LAK on r2SCAN geometries predicts that an O atom (bonded to 2 In and 2 Ga; 3.00 Å from the defect) at an O vacancy (charge +2; the missing O was bonded to 1 In and 2 Ga; nearest metals In at 2.2 Å, Ga at 2.4 Å, Ga at 3.2 Å, In at 3.7 Å and Ga at 3.8 Å) in non-crystalline In–Ga–Zn oxide with [In]:[Ga]:[Zn] = 3:2:1 (remark: such values missed their lab check; a learned potential made the glass) has a quadrupole coupling C_Q of ¹⁷O of -3.46 MHz.
HSE06 on r2SCAN geometries gives an O atom (bonded to 3 In; 3.85 Å from the defect) at an O vacancy (charge +2; the missing O was bonded to 3 In; nearest metals In at 1.8 Å, In at 2.1 Å, In at 2.5 Å, In at 3.3 Å and Ga at 3.3 Å) in amorphous In-Ga oxide (In:Ga = 2:1) (remark: such values missed their lab check; a learned potential made the glass; includes a lasting rearrangement of the glass) a quadrupole coupling C_Q of ¹⁷O of 6.10 MHz.
HSE06 on r2SCAN geometries predicts that an O atom (bonded to 2 In and 2 Zn at 2.01 to 2.21 Å) in a-In-Zn-O (cation ratio In:Zn = 1:5) (defect-free, melt-quenched sample 4) (remark: such values missed their lab check; a learned potential made the glass) has a quadrupole coupling C_Q of ¹⁷O of 2.60 MHz.
r²SCAN predicts that an O atom (bonded to 4 In; 3.58 Å from the defect) at interstitial H (charge +1; as a hydroxyl; nearest metals Zn at 2.5 Å, Zn at 2.5 Å, In at 2.7 Å, In at 2.7 Å and In at 2.8 Å) in a-In-Zn-O (cation ratio In:Zn = 5:1) (remark: such values missed their lab check; a learned potential made the glass; the sign means little, as η is near 1) has a quadrupole coupling C_Q of ¹⁷O of 1.02 MHz and a field-gradient asymmetry η of 0.96.
r²SCAN predicts that an O atom (bonded to 2 Ga and 1 Zn; 3.04 Å from the defect) at interstitial H (charge -1; as H on metal; nearest metals Zn at 1.7 Å, Zn at 1.7 Å, Zn at 3.2 Å, Ga at 3.3 Å and Ga at 3.3 Å) in a-Ga-Zn-O (cation ratio Ga:Zn = 1:1) (remark: such values missed their lab check; a learned potential made the glass; usually not the lowest form at this charge) has a quadrupole coupling C_Q of ¹⁷O of 5.32 MHz and a field-gradient asymmetry η of 0.59.
r²SCAN gives an O atom (bonded to 1 Ga and 2 Zn; 3.56 Å from the defect) at an O vacancy holding two H (charge +2; as one H on metal and a hydroxyl; the missing O was bonded to 1 Ga and 3 Zn; nearest metals Zn at 1.7 Å, Zn at 2.0 Å, Zn at 2.9 Å, Ga at 3.0 Å and Zn at 3.1 Å) in a-Ga-Zn-O (cation ratio Ga:Zn = 1:2) (remark: such values missed their lab check; a learned potential made the glass; includes a lasting rearrangement of the glass) a quadrupole coupling C_Q of ¹⁷O of 3.75 MHz and a field-gradient asymmetry η of 0.63.
HSE06 on r2SCAN geometries predicts that an O atom (bonded to 3 Ga and 1 Zn; 3.33 Å from the defect) at an O vacancy holding one H (charge -1; as H on metal; the missing O was bonded to 2 Ga; nearest metals Ga at 1.9 Å, Ga at 2.3 Å, Zn at 2.6 Å, Ga at 2.9 Å and Zn at 3.0 Å) in non-crystalline In–Ga–Zn oxide with [In]:[Ga]:[Zn] = 1:4:1 (remark: such values missed their lab check; a learned potential made the glass; metals trap two of the electrons, and in HSE06 such forms are almost never as stable as charge +1) has a quadrupole coupling C_Q of ¹⁷O of -4.39 MHz.
r²SCAN gives an O atom (bonded to 1 In and 3 Zn at 1.92 to 2.24 Å) in non-crystalline In–Ga–Zn oxide with [In]:[Ga]:[Zn] = 1:3:6 (defect-free, melt-quenched sample 5) (remark: such values missed their lab check; a learned potential made the glass) a quadrupole coupling C_Q of ¹⁷O of -2.19 MHz and a field-gradient asymmetry η of 0.11.
HSE06 on r2SCAN geometries predicts that an O atom (bonded to 4 Zn at 1.88 to 1.99 Å) in amorphous In-Ga-Zn oxide (In:Ga:Zn = 2:1:3) (defect-free, quenched sample 6) (remark: such values missed their lab check; a learned potential made the glass) has a quadrupole coupling C_Q of ¹⁷O of 1.54 MHz.
r²SCAN predicts that an O atom (bonded to 3 Ga at 1.86 to 1.99 Å) in a-Ga-Zn-O (cation ratio Ga:Zn = 5:1) (defect-free, melt-quenched sample 5) (remark: such values missed their lab check; a learned potential made the glass) has a quadrupole coupling C_Q of ¹⁷O of 5.72 MHz and a field-gradient asymmetry η of 0.28.
HSE06 on r2SCAN geometries gives an O atom (neighbours Ga at 1.83 Å (which has 4 O), Ga at 1.86 Å (4 O), In at 2.17 Å (5 O); 2.64 Å from the defect) at an O vacancy (charge 0; the missing O was bonded to 2 In and 2 Ga; nearest metals Ga at 1.5 Å, In at 1.8 Å, In at 2.2 Å, Ga at 2.5 Å and Ga at 3.7 Å) in a-In-Ga-O (cation ratio In:Ga = 1:2) (remark: such values missed their lab check; a learned potential made the glass) a quadrupole coupling C_Q of ¹⁷O of 5.73 MHz and a field-gradient asymmetry η of 0.36.
r²SCAN gives an O atom (bonded to 2 Ga and 1 Zn; 3.24 Å from the defect) at an O vacancy with one H 3.6 Å away (charge -1; as H on metal; the missing O was bonded to 2 Ga and 1 Zn; the metals nearest to the vacant site are Ga at 1.5 Å, Ga at 1.6 Å, Zn at 2.1 Å, Ga at 3.2 Å and Ga at 3.2 Å) in amorphous Ga-Zn oxide (Ga:Zn = 2:1) (remark: such values missed their lab check; a learned potential made the glass; metals trap two of the electrons; includes a lasting rearrangement of the glass) a quadrupole coupling C_Q of ¹⁷O of 5.34 MHz and a field-gradient asymmetry η of 0.17.